Simulation summary

crystal & case & functional & mean length of its Si-Ge bonds to the surface (before the kick) [Å] \\
\hline
bare (100) face of Si0.5Ge0.5 reconstructed into a p(2×2) pattern of tilted dimers & recoil ejection of Si from the surface, kick 25° from the outward normal at a random open azimuth to the Si atom, which has 3 Si-Ge bonds to the surface and lies 0.88 Å below the highest atom, 1.22 nm² cell at 0 K & r²SCAN & 2.39 \\